{"compound": "MgNbO₆Pt", "space_group": "P4₂nm", "method": "r²SCAN", "mass per unit volume [g/cc]": 6.74}
{"compound": "AgCr₄CuSe₈", "space_group": "F4̄3m", "method": "r²SCAN", "Se 4p PDOS per atom integrated over occupied states": 4.6, "occupied Se 4p band center relative to the Fermi level [eV]": -2.94}
{"compound": "S₅Sc₇Si", "space_group": "Cmcm", "method": "r²SCAN", "formation enthalpy [eV/atom]": -1.78}
{"compound": "K₂LiNaSe₂", "space_group": "Ibam", "method": "r2SCAN+rVV10", "K 3p PDOS per atom integrated over occupied states": 6.0, "centre of gravity of the occupied K 3p states with respect to the top of the valence band [eV]": -13.41, "Se 4p PDOS per atom integrated over occupied states": 5.4, "centre of gravity of the occupied Se 4p states with respect to the top of the valence band [eV]": -0.81}
{"compound": "Co₂Hf₆Ir", "space_group": "Immm", "method": "r²SCAN", "average volume per atom [Å³ per atom]": 18.3}
{"compound": "InMgSn₂", "space_group": "P4/mmm", "method": "r²SCAN", "modulus of elasticity in shear [GPa]": 8.7, "elastic modulus [GPa]": 24.6, "Poisson ratio (ν)": 0.41, "mass per unit volume [g/cc]": 6.16, "K [GPa]": 45.6, "universal anisotropy index (5G_V/GR + KV/KR − 6)": 1.1}
{"compound": "HfP₂Zr₂", "space_group": "P4/mbm", "method": "r²SCAN", "Hf 5d PDOS per atom integrated over occupied states": 3.1, "occupied Hf 5d band center relative to the Fermi level [eV]": -2.48, "Zr 4d PDOS per atom integrated over occupied states": 3.2, "occupied Zr 4d band center relative to the Fermi level [eV]": -2.86, "P 3p PDOS per atom integrated over occupied states": 3.7, "occupied P 3p band center relative to the Fermi level [eV]": -4.58}
{"compound": "Hf4Rh5In", "space_group": "P4/mmm", "method": "r²SCAN", "hyperbolic bandwidth [eV]": 0.00, "average interband ε₂ between 800 and 2500 nm": 24}
{"compound": "Ga₄Ni₃Rh", "space_group": "I4/mmm", "method": "r²SCAN", "minimum Ni–Ga interatomic distance [Å]": 2.46, "minimum Rh–Ga interatomic distance [Å]": 2.57}
{"compound": "Cu₄IrZr", "space_group": "F4̄3m", "method": "r²SCAN", "DOS at EF with SOC [per eV per atom]": 0.82, "SOC-corrected cohesive energy [eV/atom]": 4.89}
{"compound": "Hf₂NiPt₅", "space_group": "Pbam", "method": "r²SCAN", "average volume per atom [Å³ per atom]": 15.6}
{"compound": "Ba2SrRhO6", "space_group": "C2/m", "method": "r²SCAN", "n-type DOS effective mass [m₀]": 1.5, "conduction band effective density of states Nc at room temperature [cm⁻³]": 4.7e+19, "E(next same-spin CB) − E(lowest CB) [eV]": 0.32, "effective mass of a hole (m*h) [m₀]": 8.3, "valence-band density-of-states effective mass [m₀]": 12, "effective density of states at the valence band edge at room temperature [cm⁻³]": 1e+21}